InGa3Se3S (P3m1), +2.25% biaxial strain in the (0001) plane by PBE+D3(BJ) → reciprocal of the direction-averaged inverse hole effective mass 0.207 mₑ, strain energy 7.384 meV atom⁻¹, direction-averaged in-plane stress σip (positive for tension) 2.116 GPa
InLi7O4 (Pmmm) by MACE-MPA-0 (machine-learned potential) (remark: without LO-TO splitting) → highest phonon wavenumber at q = 0 (without LO–TO splitting) 865 cm⁻¹
GeSi2 (Imm2), at 0.5 GPa by r2SCANh → calculated Eg 1.18 eV
ordered Ge0.25Si0.75O2 (C2), +1% biaxial (001) strain at constant perpendicular cell length by HSE06@PBE → calculated Eg (direct) 6.549 eV
γ'-molybdenum monocarbide (P6_3/mmc), lattice fixed to that of MoN by DFT-PBE → mean nearest-neighbour distance 2.175 angstrom, mean C-site bond distance (CN = 6) 2.182 angstrom
Y6ScAlN8 (P2/m) by PET-MAD-S 1.6 (machine-learned potential) → bulk elastic modulus 159 GPa
TiPS3 (R-3), +2% biaxial strain in the (0001) plane by DFT (LDA) → calculated Eg 0.00 eV
FePtPdNi (Pmmm) by DFT (LDA) → total magnetic moment per atom 1.14 μ_B/atom